Relaxed structures from a DFT study of In on Si's site near the interface of amorphous SiO2 on amorphous InGaZnO4

They can include metastable forms and reference structures, such as a clean host or a free molecule. Learned potentials proposed many of the starting structures, and made any amorphous part.

A periodic cell (Ga20In21O150Si34Zn20, charge -1), relaxed in HSE06:
245
Lattice="11 0 0 0 11 0 0 0 26.3236" pbc="T T T"
Si 9.373 9.949 0.175
O 6.914 1.658 0.269
O 4.863 10.01 0.251
O 4.633 3.14 0.417
O 1.45 7.521 0.443
O 7.7 9.701 0.351
O 9.792 0.415 0.526
Zn 9.035 2.086 0.46
In 4.944 5.46 0.52
Zn 0.242 5.895 0.684
Ga 6.392 10.986 0.776
O 2.261 10.523 0.869
O 6.363 7.184 0.976
O 1.94 2.667 1.14
O 9.316 6.068 1.092
O 10.019 8.895 1.229
In 8.247 7.638 1.751
Ga 0.88 8.674 1.948
O 9.109 3.1 2.121
In 1.894 1.007 2.275
O 0.866 4.855 2.329
Zn 2.679 3.951 2.359
O 4.222 5.28 2.527
O 6.061 10.816 2.546
Zn 4.558 9.415 2.62
O 2.699 8.453 2.805
Ga 10.657 3.564 2.931
O 0.744 10.268 3.139
O 6.014 2.801 3.188
O 0.065 7.495 3.193
Zn 7.854 2.38 3.334
O 3.497 10.93 3.427
O 0.504 2.059 3.555
O 8.062 8.52 3.61
O 3.189 2.57 3.656
Ga 5.491 4.477 3.711
Zn 3.643 6.957 3.662
O 6.929 5.588 3.945
Zn 7.366 10.281 3.921
In 5.003 1.221 4.074
Zn 0.697 5.896 4.072
O 5.087 8.212 4.223
Ga 2.229 9.794 4.16
O 8.537 0.816 4.265
O 10.247 4.465 4.57
In 10.616 0.579 4.703
In 9.862 8.129 4.714
Zn 6.762 7.37 4.84
O 2.441 6.088 4.917
Ga 2.499 2.148 5.287
O 6.134 10.888 5.33
O 4.737 4.533 5.421
In 8.307 4.907 5.393
O 1.704 0.5 5.496
O 7.234 3.126 5.664
O 2.63 8.972 5.718
O 10.457 9.778 5.702
O 8.545 6.929 5.81
O 4.222 1.844 6.01
Zn 4.997 9.298 5.963
O 0.167 6.96 6.071
Zn 10.796 3.604 6.347
Ga 3.148 4.948 6.279
In 7.89 1.23 6.381
O 10.066 1.802 6.372
O 1.825 3.536 6.365
Ga 1.868 7.49 6.503
Ga 5.606 3.484 6.736
O 6.199 7.956 6.964
O 9.389 4.77 7.305
In 2.007 10.444 7.306
O 2.98 6.354 7.443
Ga 9.982 6.597 7.48
O 8.164 10.507 7.499
Zn 10.025 9.787 7.584
O 4.224 10.125 7.609
Ga 4.482 0.948 7.71
O 6.108 1.809 7.666
O 6.539 4.9 7.691
O 3.976 3.878 7.905
Ga 7.504 8.84 7.898
O 9.189 8.089 8.245
O 1.547 8.576 8.167
O 2.717 1.232 8.274
Zn 10.326 1.615 8.385
Ga 2.35 3.014 8.439
Zn 5.662 6.612 8.365
O 8.462 2.229 8.501
O 0.287 10.93 8.475
Ga 7.936 4.032 8.605
O 0.519 3.213 8.796
O 0.342 6.132 8.765
Ga 6.791 1.499 9.431
In 2.27 6.948 9.388
O 4.336 7.631 9.495
O 6.843 9.122 9.617
O 5.012 0.697 9.737
Ga 10.756 4.665 9.664
In 4.747 9.604 9.749
Zn 4.798 4.082 9.806
O 8.928 4.875 9.948
O 6.596 3.321 9.954
Zn 0.884 9.635 10.002
O 3.092 3.032 10.249
O 6.306 6.16 10.434
O 3.484 5.565 10.573
O 2.83 10.115 10.76
O 7.647 0.747 10.87
In 8.328 9.735 10.902
O 10.291 10.361 10.9
In 3.127 1.124 10.973
O 1.373 7.99 11.079
Ga 7.934 5.851 11.22
O 0.524 4.982 11.324
Ga 4.783 6.738 11.299
O 9.778 2.511 11.475
Zn 2.356 4.287 11.522
O 8.998 7.268 11.686
In 7.756 2.688 11.813
Ga 10.594 0.905 11.893
O 1.291 1.591 12.015
O 4.765 8.505 12.037
In 0.131 6.915 12.346
O 5.751 2.532 12.377
Zn 10.583 3.852 12.634
O 7.623 4.654 12.592
In 2.705 8.929 12.705
O 7.591 9.514 12.828
O 3.628 1.151 13.047
O 4.59 5.726 13.06
O 2.217 6.882 13.372
O 9.949 0.057 13.465
Si 5.13 1.556 13.539
O 2.478 4.193 13.459
Zn 8.526 7.918 13.522
Ga 5.778 9.213 13.503
O 5.951 0.158 13.675
O 10.299 5.51 13.684
O 10.418 8.394 13.712
Zn 7.928 0.231 13.801
O 1.392 10.127 13.759
In 5.971 4.235 13.887
Si 3.145 5.646 13.879
In 1.951 2.082 14.01
O 8.264 2.131 14.046
O 10.902 2.707 14.161
Si 10.864 9.878 14.166
O 6.673 7.761 14.371
O 4.12 9.254 14.49
O 5.102 2.557 14.778
Si 9.517 2.575 14.998
Si 9.806 5.486 15.218
O 8.681 6.661 15.403
O 6.393 5.313 15.514
O 3.459 5.679 15.464
O 9.164 4.052 15.578
Si 7.035 6.742 15.594
O 10.427 10.03 15.737
O 2.107 2.019 15.991
Si 4.106 9.711 16.056
O 9.792 1.57 16.229
O 0.059 5.779 16.179
O 5.444 10.581 16.299
O 7.952 10.816 16.426
O 2.814 10.552 16.49
Si 9.56 0.033 16.654
O 4.423 3.771 17.032
Si 3.638 5.156 16.989
O 6.689 7.431 17.008
O 4.238 8.449 17.036
Si 6.575 0.22 17.229
Si 2.518 1.016 17.15
O 6.348 1.814 17.362
O 2.147 5.011 17.611
Si 0.63 5.552 17.658
Si 5.298 7.532 17.829
Si 5.01 2.573 17.912
O 4.51 6.137 17.942
O 3.834 1.466 18
O 9.95 10.793 18.189
O 1.344 0.866 18.251
O 0.59 6.992 18.392
O 10.684 4.535 18.48
O 6.601 10.586 18.716
Si 10.977 0.699 19.063
O 10.212 2.093 19.306
O 5.769 8.148 19.252
O 5.438 3.178 19.357
O 2.602 8.245 19.548
Si 10.453 3.604 19.774
Si 1.237 7.406 19.796
Si 5.925 9.66 19.847
O 4.395 10.11 20.175
O 3.214 3.989 20.435
O 0.251 0.008 20.48
Si 4.806 3.929 20.627
O 9.188 4.125 20.643
O 0.24 8.372 20.617
O 0.745 3.615 20.73
O 1.579 6.093 20.663
O 5.293 5.47 20.793
Si 3.377 9.003 20.757
Si 1.922 4.599 21.163
O 6.743 9.721 21.223
Si 0.655 9.746 21.384
O 4.179 7.868 21.577
O 2.252 9.723 21.661
Si 5.116 6.611 21.926
O 5.155 3.104 21.963
Si 8.886 3.976 22.227
O 6.594 7.131 22.251
O 7.725 2.884 22.445
O 6.129 0.785 22.688
O 2.179 4.671 22.757
O 10.891 9.826 22.781
Si 6.784 10.31 22.751
Si 6.257 2.367 22.873
O 8.404 5.38 22.875
O 9.017 7.973 22.905
O 10.24 3.631 23
O 8.365 10.518 23.086
O 4.457 5.942 23.247
Si 7.876 6.871 23.164
Si 9.494 9.43 23.448
Si 3.007 5.516 23.861
O 6.104 9.396 23.873
O 2.158 6.838 24.275
O 5.93 2.753 24.402
Si 10.634 3.641 24.587
O 7.488 6.84 24.748
O 0.851 2.677 24.802
O 9.73 9.384 25.031
O 2.829 9.218 25.091
O 3.538 0.843 25.186
O 3.295 4.666 25.194
O 10.733 5.165 25.217
O 9.173 3.242 25.294
In 2.729 2.667 25.588
Si 2.577 7.702 25.578
In 5.991 8.294 25.572
In 8.545 5.242 25.729
Si 6.035 2.917 25.999
O 4.09 7.201 26.023
Si 3.319 10.492 25.977
O 6.717 4.387 26.3

A periodic cell (Ga20In20O150Si35Zn20), relaxed in r2SCAN:
245
Lattice="11 0 0 0 11 0 0 0 26.3236" pbc="T T T"
O 6.843 4.518 0.149
O 7.58 9.842 0.116
Si 9.246 9.888 0.162
O 6.845 1.846 0.396
O 1.054 7.657 0.39
Zn 8.952 1.978 0.535
O 3.404 6.598 0.499
O 9.785 0.325 0.553
O 2.112 2.351 0.602
O 4.624 3.547 0.564
Zn 0.443 5.742 0.611
Ga 6.373 0.103 0.744
In 5.248 5.798 0.788
O 9.572 5.762 1.256
O 9.726 8.795 1.281
O 6.606 7.402 1.582
Zn 3.066 3.866 1.881
Ga 0.526 8.51 2.026
O 9.118 3.083 2.123
In 1.925 1.022 2.164
O 1.137 4.72 2.185
In 8.576 7.196 2.3
O 6.313 10.748 2.548
O 4.44 5.271 2.676
Ga 10.714 3.63 2.813
Zn 5.991 8.838 2.789
O 2.213 8.098 2.888
O 0.776 10.257 2.889
O 3.483 10.784 2.897
O 6.121 2.772 3.192
O 0.486 2.032 3.285
O 3.209 2.468 3.308
O 10.59 7.348 3.264
Zn 7.939 2.293 3.383
Zn 3.611 6.886 3.47
In 4.984 1.065 3.683
Ga 5.733 4.478 3.749
O 7.258 5.585 3.906
Ga 2.371 9.673 3.859
Zn 0.804 5.928 3.962
O 7.955 8.555 3.956
O 5.11 7.941 4.249
O 8.619 0.823 4.426
O 10.439 4.482 4.496
In 10.783 0.62 4.628
Zn 7.441 10.305 4.662
O 2.47 6.14 4.905
In 9.837 8.226 5
Ga 2.715 2.251 5.095
Zn 6.77 7.164 5.098
O 1.944 0.586 5.232
O 5.65 10.757 5.32
O 4.995 4.754 5.441
In 8.549 4.864 5.444
O 2.739 9.023 5.566
O 4.525 2.087 5.666
O 7.378 3.144 5.688
O 10.863 9.829 5.697
Zn 4.798 8.976 5.944
O 8.629 6.872 6.055
O 0.232 7.006 6.108
O 2.054 3.6 6.181
Ga 3.322 5.042 6.217
O 10.365 1.874 6.323
Zn 0.087 3.688 6.342
Ga 1.962 7.536 6.415
In 8.245 1.419 6.557
Ga 5.729 3.507 6.699
O 8.257 10.262 6.762
Ga 4.814 0.709 6.954
O 6.231 7.841 6.954
In 2.108 10.51 7.126
O 9.628 4.715 7.328
O 3.119 6.442 7.385
Ga 10.083 6.612 7.554
Zn 10.194 9.822 7.557
O 4.328 10.027 7.583
O 6.267 1.603 7.683
O 6.728 4.871 7.694
Ga 7.586 8.823 7.748
O 3.09 1.254 7.811
O 4.167 3.943 7.843
O 1.655 8.637 8.078
O 9.306 8.207 8.282
O 0.455 0.011 8.377
Zn 10.602 1.716 8.392
Ga 2.644 2.921 8.356
Zn 5.769 6.546 8.411
O 8.707 2.203 8.494
Ga 8.071 3.969 8.625
O 0.798 3.263 8.696
O 0.436 6.169 8.801
In 2.378 6.974 9.337
O 6.957 9.395 9.379
O 4.441 7.638 9.498
Ga 6.668 1.371 9.57
Ga 10.905 4.632 9.634
In 4.775 9.634 9.697
Zn 4.921 4.091 9.8
O 6.694 3.252 9.901
O 9.049 4.882 9.925
Zn 1.04 9.659 9.923
O 5.077 0.619 10.109
O 3.247 2.966 10.178
O 6.39 6.18 10.398
O 3.6 5.528 10.52
O 10.413 10.394 10.727
In 8.491 9.607 10.774
O 2.838 10.135 10.764
O 7.811 0.749 10.908
O 1.458 7.988 11.016
In 3.27 1.119 11.106
Ga 8.035 5.893 11.17
O 0.649 4.964 11.298
Ga 4.846 6.747 11.302
O 9.909 2.582 11.351
Zn 2.472 4.231 11.455
O 9.064 7.357 11.559
Ga 10.689 0.94 11.742
In 7.863 2.763 11.762
O 1.38 1.645 11.992
O 4.801 8.512 12.034
In 0.217 6.915 12.287
O 5.818 2.577 12.374
Zn 10.702 3.858 12.612
O 7.689 4.727 12.551
O 7.595 9.464 12.642
In 2.74 8.961 12.709
O 4.648 5.759 13.046
O 3.708 1.193 13.174
O 9.989 0.082 13.273
Zn 7.986 0.28 13.334
O 2.253 6.899 13.341
O 2.538 4.203 13.404
Zn 8.555 7.954 13.474
Ga 5.816 9.266 13.474
O 6.05 0.183 13.636
Si 5.244 1.604 13.58
O 10.285 5.538 13.602
O 10.444 8.414 13.597
Si 3.186 5.661 13.849
O 1.398 10.165 13.774
O 8.308 2.143 13.9
In 6.07 4.289 13.9
In 1.981 2.111 14.029
O 10.93 2.713 14.149
Si 10.839 9.911 14.073
O 6.746 7.892 14.406
O 4.154 9.344 14.479
O 5.291 2.593 14.832
Si 9.505 2.57 14.929
Si 9.796 5.496 15.149
O 3.459 5.702 15.441
O 8.704 6.696 15.395
O 9.121 4.061 15.474
O 6.375 5.434 15.517
Si 7.059 6.847 15.627
O 10.214 10.029 15.579
O 2.205 2.213 16.006
Si 4.121 9.847 16.038
O 0.075 5.74 16.094
O 9.706 1.55 16.161
O 5.424 10.766 16.301
O 2.817 10.699 16.444
Si 9.493 0.016 16.64
O 7.896 10.809 16.759
Si 3.629 5.227 16.984
O 6.682 7.527 17.049
O 4.24 8.598 17.049
Si 2.574 1.161 17.142
O 4.452 3.862 17.064
Si 6.486 0.322 17.374
O 6.376 1.935 17.526
O 2.136 5.099 17.615
Si 0.591 5.558 17.604
Si 5.264 7.634 17.842
O 4.476 6.24 17.927
Si 5.019 2.703 18.009
O 3.865 1.566 18.054
O 10.142 10.704 18.078
O 1.39 1.042 18.222
O 0.424 7 18.339
O 10.673 4.476 18.381
O 6.23 10.711 18.865
Si 0.035 0.701 18.979
O 10.127 2.018 19.191
O 5.624 8.209 19.32
O 5.343 3.359 19.47
Si 10.424 3.52 19.655
O 2.385 8.088 19.746
Si 0.915 7.402 19.814
Si 5.598 9.708 19.949
O 0.369 0.049 20.404
O 4.05 10.013 20.362
O 9.153 4.022 20.524
O 3.145 4.391 20.464
O 10.918 8.447 20.549
O 0.738 3.481 20.606
Si 4.713 4.134 20.727
O 1.036 6.058 20.7
O 5.359 5.602 21.033
Si 3.094 8.861 20.983
Si 1.704 4.654 21.121
Si 0.372 9.779 21.377
O 6.391 9.795 21.364
O 3.97 7.796 21.843
O 1.904 9.505 21.892
O 4.924 3.261 22.075
Si 8.785 4.004 22.088
Si 4.966 6.594 22.256
O 7.545 3.039 22.419
O 8.351 5.49 22.516
O 10.352 10.119 22.582
O 5.976 1.022 22.747
O 1.852 4.697 22.726
O 6.352 7.203 22.84
O 8.875 8.034 22.794
Si 6.288 10.464 22.835
O 10.098 3.59 22.94
Si 6.089 2.6 22.968
Si 7.893 6.837 23.215
O 4.232 5.722 23.429
Si 9.181 9.469 23.474
O 7.749 10.257 23.518
O 5.074 9.872 23.786
Si 2.738 5.295 23.928
O 3.329 1.62 24.549
O 5.908 2.996 24.526
Si 10.538 3.473 24.493
O 2.777 0.254 24.62
O 2.077 6.629 24.555
O 0.761 2.436 24.662
O 7.968 6.712 24.836
O 2.785 4.107 25.035
O 9.693 9.374 25.001
Si 4.005 10.193 25.003
O 10.84 4.919 25.203
Si 2.235 2.604 25.327
O 9.159 3.052 25.279
O 3.115 8.894 25.379
In 6.355 8.079 25.713
In 8.731 5.084 25.872
Si 2.468 7.494 25.881
Si 5.987 3.138 26.144
O 4.799 10.724 26.283

A periodic cell (Ga40In41O300Si69Zn40, charge +1), relaxed in HSE06:
490
Lattice="11 11 0 -11 11 0 0 0 26.3236" pbc="T T T"
O -4.436 15.362 0.033
Si -1.532 9.929 0.066
O -3.193 9.724 0.213
O 7.607 9.839 0.212
Si 9.291 9.953 0.176
O -3.94 12.674 0.173
O -1.093 11.412 0.326
O 6.891 12.816 0.342
O -6.372 13.614 0.275
In 4.997 5.699 0.502
O 1.511 7.579 0.451
Zn -1.947 13.039 0.505
O 1.52 18.5 0.489
Zn -2.004 2.063 0.601
Zn 0.47 5.838 0.58
Ga -4.509 11.012 0.617
O 4.804 14.575 0.558
Zn 0.298 16.814 0.581
Ga 6.33 11.127 0.721
O 9.757 11.376 0.655
O 2.166 13.632 0.818
O 2.326 10.611 0.896
In 5.433 16.561 0.95
O -1.431 5.993 1.008
O 6.474 7.234 0.97
O -1.642 16.93 1.028
O 1.97 2.541 1.051
O -0.898 8.935 1.189
O -1.11 19.812 1.19
O -4.274 7.18 1.285
In -2.644 18.431 1.917
In -2.297 7.508 1.985
Ga 0.871 8.659 1.992
Ga 0.684 19.479 2.013
O -1.951 14.091 2.132
O -1.984 3.164 2.206
Zn 2.823 14.938 2.152
O 0.931 15.774 2.239
Zn 2.684 3.901 2.295
O 0.919 4.819 2.313
In -9.183 12.05 2.348
In 1.926 12.056 2.265
O 4.228 5.246 2.437
O -4.82 10.844 2.38
O 6.011 10.75 2.469
O 4.252 16.272 2.679
Zn 4.572 9.376 2.765
Ga -0.403 3.628 2.936
O 2.616 8.424 2.861
O -10.246 10.277 2.919
Ga -0.381 14.59 2.881
O 2.357 19.259 2.928
Zn -6.018 9.473 3.106
O 0.723 10.253 3.145
O -7.531 10.806 3.106
O -5.019 13.815 3.13
O -0.156 7.466 3.169
O 5.965 13.774 3.236
O -0.289 18.336 3.153
O 0.407 13.002 3.343
O 3.491 10.898 3.434
Zn -3.174 13.423 3.426
O 0.39 2.071 3.501
Zn 7.825 13.427 3.477
O 3.081 13.523 3.535
O -7.896 13.473 3.6
Zn 3.528 17.89 3.63
Zn 3.592 6.913 3.653
O -2.89 8.544 3.698
O 8.027 8.508 3.653
Ga -5.472 15.511 3.65
Ga 5.506 15.441 3.84
Zn -3.577 10.326 3.929
Zn 7.337 10.278 3.889
In -6.084 12.219 3.888
O -4.017 16.609 3.871
O -4.022 5.53 3.975
Zn 0.67 16.875 4.024
Zn 0.658 5.918 4.07
Ga -8.79 9.755 4.055
In 5.003 12.162 4.074
O -5.963 7.962 4.238
O 5.041 8.118 4.231
Ga 2.193 9.825 4.196
O 8.504 11.791 4.309
O -2.483 11.838 4.364
O -0.746 15.456 4.533
O -0.744 4.506 4.586
In -0.41 0.607 4.707
In -0.357 11.599 4.679
In -1.208 19.143 4.814
O 2.403 6.064 4.888
Zn -4.214 7.329 4.866
Zn 6.729 7.363 4.881
In -1.133 8.187 4.868
O -5.253 10.565 4.929
O 2.353 17.067 4.953
O 6.058 10.791 5.284
O -9.235 11.473 5.34
Ga -8.44 13.139 5.335
Ga 2.544 13.181 5.269
O 1.729 11.539 5.449
O -6.252 15.555 5.353
In -2.68 15.934 5.401
In -2.68 4.904 5.476
O 4.727 15.535 5.493
O -3.727 14.131 5.576
O 7.245 14.105 5.646
O -8.331 8.978 5.664
O 2.648 8.981 5.732
O -0.375 20.774 5.656
O -0.364 9.815 5.753
O -2.458 6.932 5.877
O -6.669 12.86 5.907
O -2.521 17.935 5.862
Zn -6.158 9.131 6.009
Zn 4.937 9.259 5.993
O 4.249 12.868 5.978
O 0.172 6.972 6.102
O 0.13 17.981 6.081
O 1.854 3.547 6.321
Ga 3.166 4.972 6.251
O 1.847 14.545 6.338
Ga 3.133 15.967 6.315
O -0.893 1.82 6.371
Zn -0.166 3.627 6.371
In 7.927 12.25 6.433
O -0.815 12.842 6.366
Zn -0.149 14.667 6.353
Ga 1.863 7.524 6.548
In -2.924 12.378 6.484
Ga 1.857 18.495 6.466
Ga -5.388 14.466 6.665
Ga 5.604 14.47 6.782
O -4.829 7.913 6.957
O 6.174 7.945 6.972
In -9.005 10.44 7.23
O -2.85 10.437 7.201
O -1.576 4.767 7.333
O 8.228 10.426 7.321
In 1.977 10.466 7.295
O -1.578 15.775 7.287
O 2.977 6.356 7.431
O 2.993 17.397 7.436
Ga -1.01 6.607 7.535
Ga -0.992 17.594 7.532
Zn -0.987 9.826 7.605
O -6.79 10.121 7.612
O 4.195 10.125 7.628
Ga -6.495 11.936 7.646
O -4.837 12.763 7.606
O -4.427 15.877 7.614
Zn -0.921 20.762 7.565
O -4.413 4.881 7.671
Ga 4.474 11.936 7.711
O 6.11 12.782 7.669
Ga -3.514 8.845 7.837
Ga 7.511 8.832 7.874
O -6.994 14.873 7.853
O 3.986 14.893 7.937
O -8.286 12.282 8.023
O 1.533 19.585 8.113
O -1.818 8.128 8.249
O 1.544 8.591 8.177
O 2.709 12.256 8.22
O -1.796 19.096 8.249
Zn -0.651 1.619 8.404
Ga 2.365 3.023 8.409
Zn -5.322 6.595 8.394
Zn 5.675 6.601 8.372
O -10.685 10.941 8.444
Zn -0.59 12.668 8.436
O 0.284 10.953 8.485
O -2.488 13.245 8.476
O 8.466 13.198 8.486
Ga 2.383 14.026 8.485
Ga -3.055 4.007 8.633
Ga -3.063 15.046 8.603
O 0.531 3.233 8.758
O 0.348 6.142 8.79
O 0.555 14.254 8.808
O 0.367 17.134 8.777
In 2.276 6.955 9.403
Ga -4.273 12.507 9.431
In 2.277 17.987 9.381
O -6.659 7.649 9.499
O 4.331 7.628 9.493
O -4.158 9.222 9.539
Ga 6.749 12.495 9.473
O 6.857 9.192 9.574
Ga -0.236 4.661 9.677
In -6.269 9.627 9.744
O -6.043 11.742 9.681
O 4.986 11.704 9.738
Ga -0.234 15.682 9.692
In 4.743 9.6 9.769
Zn -6.214 15.082 9.783
O -2.066 4.876 9.948
O -4.409 14.33 9.905
Zn 4.803 15.09 9.862
O -2.069 15.912 9.921
Zn 0.887 9.642 10.028
O 6.6 14.322 9.952
Zn 0.897 20.677 10.009
O -7.921 14.006 10.201
O 3.106 14.026 10.277
O -4.701 6.168 10.425
O -4.688 17.175 10.395
O 3.502 5.537 10.551
O 3.478 16.576 10.562
O -8.172 10.149 10.751
O 2.824 10.119 10.767
O -3.368 11.756 10.823
In -2.678 9.732 10.888
In 8.34 9.723 10.916
O -0.724 10.383 10.873
O 10.292 10.4 10.875
O 7.647 11.747 10.876
In -7.86 12.143 11.04
In 3.129 12.121 11.014
O 1.372 7.989 11.077
O 1.369 19.018 11.071
Ga -3.071 5.845 11.221
Ga -3.064 16.879 11.208
O 0.529 4.974 11.33
Ga 4.787 6.732 11.294
Ga -6.228 6.753 11.304
O 0.518 16.002 11.344
O -1.233 13.53 11.438
O -1.219 2.526 11.476
Zn 2.358 4.27 11.504
Zn 2.35 15.306 11.523
O -2.007 7.262 11.673
O -2.019 18.314 11.669
In -3.258 13.68 11.812
Ga -0.408 0.92 11.91
Ga -0.419 11.922 11.881
In 7.76 13.671 11.854
O 1.291 1.615 12.027
O -6.25 8.526 12.033
O 4.775 8.508 12.017
O 1.278 12.607 12.003
O -5.279 13.512 12.326
In 0.134 6.912 12.354
O 5.733 13.531 12.356
In 0.128 17.942 12.358
O -3.386 4.653 12.589
Zn -0.454 14.873 12.63
O -3.405 15.66 12.551
Zn -0.416 3.861 12.656
In -8.302 8.941 12.728
In 2.704 8.93 12.719
O -3.424 9.509 12.797
O 7.588 9.518 12.829
O 4.59 5.735 13.047
O 4.579 16.741 13.047
O -7.375 12.158 13.089
O 3.616 12.159 13.069
O 2.487 4.187 13.436
O 2.216 6.879 13.354
O -1.069 11.065 13.437
O 2.203 17.893 13.367
Zn -2.483 7.918 13.509
Ga -5.239 9.22 13.509
Ga 5.774 9.22 13.501
O 9.938 11.057 13.466
Si -5.856 12.565 13.534
Si 5.127 12.565 13.537
O 2.466 15.209 13.451
Zn -2.48 18.927 13.542
O -0.796 16.539 13.643
O -0.663 5.514 13.719
O -0.594 8.402 13.682
O 1.372 10.137 13.741
O -5.051 11.156 13.659
O 5.944 11.164 13.661
O -0.591 19.405 13.735
O -9.621 10.142 13.766
Zn -3.079 11.219 13.781
Zn 7.921 11.222 13.824
Si 3.14 5.644 13.867
In 5.962 15.25 13.889
In -5.018 15.262 13.889
Si 3.135 16.658 13.875
In 1.935 2.098 14.029
O -2.758 13.129 13.999
In 1.926 13.108 13.997
O 8.252 13.127 14.048
Si -0.155 9.885 14.145
O -0.131 13.717 14.143
O -0.116 2.7 14.175
Si -0.145 20.892 14.191
O -4.341 7.773 14.355
O 6.673 7.785 14.388
O -6.901 9.256 14.503
O 4.104 9.252 14.465
O -5.83 13.572 14.766
O 5.117 13.57 14.771
Si -1.505 2.581 15.012
Si -1.52 13.575 14.974
Si -1.202 5.494 15.242
Si -1.24 16.486 15.197
O -2.328 6.676 15.373
O -4.62 5.332 15.51
O 3.431 5.67 15.453
O -1.894 15.051 15.54
O -4.632 16.343 15.518
O 3.463 16.683 15.453
O -2.338 17.673 15.45
O -1.866 4.062 15.569
Si -3.971 6.758 15.58
Si -3.989 17.771 15.626
O -0.627 10.025 15.704
O -0.579 21.062 15.761
Si 4.076 9.726 16.031
O -8.853 13.047 15.994
O 2.127 13.089 15.964
Si -6.919 9.726 16.07
O 0.069 16.721 16.094
O -1.261 12.558 16.197
O -1.241 1.591 16.254
O -0.002 5.775 16.268
O -5.598 10.629 16.281
O 5.435 10.569 16.265
O 2.789 10.595 16.425
O -8.214 10.559 16.52
O -3.094 10.8 16.455
O 7.947 10.805 16.465
Si -1.484 11.021 16.636
Si 9.551 11.053 16.695
Si 3.607 5.144 16.979
O -4.311 7.452 16.99
O 6.624 7.459 17.029
O 4.166 8.473 17.026
O -6.575 14.776 17.011
O 4.418 14.766 17.032
Si 3.635 16.15 16.977
O -6.753 8.478 17.066
Si 2.502 12.052 17.104
Si -4.471 11.222 17.245
Si 6.545 11.215 17.219
Si -8.484 12.04 17.163
O 6.329 12.812 17.334
O -4.657 12.818 17.41
O 2.121 4.951 17.601
O 2.142 16.025 17.594
Si 0.615 16.534 17.588
Si 0.619 5.52 17.724
Si -5.699 7.515 17.814
Si 5.219 7.557 17.834
O 4.444 6.153 17.934
Si -6.002 13.595 17.921
Si 4.994 13.558 17.901
O 4.516 17.125 17.924
O -7.168 12.478 18.024
O 3.812 12.457 17.983
O -1.067 10.773 18.162
O 9.951 10.846 18.234
O -9.679 11.947 18.241
O 1.293 11.928 18.163
O 0.517 17.991 18.286
O -0.315 15.495 18.4
O 0.646 6.951 18.471
O -0.314 4.529 18.596
O -4.515 10.555 18.724
O 6.496 10.608 18.712
Si -0.044 11.709 19.003
Si 0.001 0.727 19.111
O -5.222 8.066 19.265
O 5.651 8.185 19.265
O -0.866 13.071 19.273
O 5.412 14.123 19.366
O -5.599 14.246 19.355
O -0.761 2.101 19.467
O 2.572 19.08 19.547
O 2.595 8.268 19.66
Si -0.52 14.574 19.702
Si 1.124 18.368 19.718
Si -5.132 9.579 19.839
Si -0.556 3.626 19.908
Si 1.246 7.402 19.88
Si 5.839 9.693 19.858
O -6.658 9.917 20.275
O 4.334 10.158 20.291
O 0.317 11.017 20.396
O 3.264 15.167 20.447
O 3.157 3.954 20.493
O -10.62 10.992 20.484
O 0.157 19.381 20.517
O 0.193 8.363 20.644
O 0.819 14.482 20.597
Si -6.245 14.992 20.616
O -1.695 15.192 20.638
O 1.33 17.024 20.577
Si 4.827 14.867 20.654
O -1.855 4.137 20.759
O 5.144 5.556 20.779
O 1.615 6.135 20.811
Si -7.659 8.762 20.797
O 0.7 3.701 20.911
Si 3.331 9.04 20.884
O 5.501 16.326 20.923
Si 1.859 15.595 21.08
O -4.287 9.665 21.217
O 6.735 9.76 21.186
Si 1.936 4.63 21.287
Si 0.57 9.771 21.36
Si 0.652 20.682 21.362
O -6.907 7.584 21.627
O 4.19 7.944 21.711
O -8.779 9.468 21.712
O 2.146 9.706 21.777
Si 5.13 6.662 21.955
O 5.048 13.953 21.965
O -5.805 14.211 21.956
Si -5.914 6.395 22.06
O 6.675 7.045 22.161
Si -2.03 14.975 22.197
Si -2.165 3.912 22.328
O -3.211 13.895 22.333
O -4.528 7.081 22.527
O 7.621 13.884 22.524
O -0.414 9.979 22.613
O -4.841 11.86 22.567
Si -4.451 10.317 22.686
Si 6.795 10.287 22.726
O 1.98 15.7 22.683
O -1.985 7.867 22.828
O 6.093 11.736 22.828
Si -4.682 13.44 22.789
O -0.114 20.792 22.755
O 2.302 4.697 22.876
Si 6.16 13.327 22.946
O -2.483 16.348 22.937
O -0.717 14.496 23
O -1.969 18.956 22.96
O -0.814 3.488 23.064
O -2.606 5.302 23.115
O 8.372 10.514 23.055
Si -3.097 17.836 23.156
O 4.573 5.991 23.333
Si -3.132 6.828 23.254
O 4.414 16.574 23.305
Si -1.623 9.336 23.429
O -3.007 10.188 23.41
Si -1.503 20.435 23.447
O -7.731 11.079 23.605
O -5.563 9.586 23.672
O 6.149 9.263 23.767
Si 2.961 16.104 23.884
Si 3.131 5.575 23.956
O 2.275 6.899 24.339
O -4.937 13.8 24.334
O 5.826 13.762 24.465
O 1.068 2.586 24.629
Si -0.207 3.512 24.578
Si -0.414 14.589 24.589
Si -6.837 10.119 24.661
O 2.392 17.377 24.699
O -3.547 17.781 24.73
O -3.377 6.969 24.863
O -7.278 11.749 24.882
O 0.757 13.534 24.939
O 3.023 14.819 24.864
O -1.151 9.265 24.962
O 2.726 9.389 25.049
O -1.265 20.454 25.034
O -0.031 5.066 25.129
O -7.912 8.953 25.083
O 3.035 12.125 25.159
O -0.19 16.083 25.165
O 3.455 4.757 25.34
O -1.858 14.234 25.31
O -1.564 3.147 25.446
Si 2.277 13.528 25.522
In -8.149 13.645 25.526
In -2.196 5.196 25.642
Si 2.623 7.865 25.587
In 6.129 8.423 25.581
In -2.55 16.191 25.709
Si 2.814 18.511 25.77
In -4.715 8.215 25.88
Si 3.232 10.683 25.899
Si -4.95 13.848 25.942
Si 6.074 14.1 26.018
O 4.156 7.479 26.081
O -5.822 10.008 26.075
O -4.043 4.479 26.162
O 4.841 10.402 26.219
O -6.674 7.095 26.318
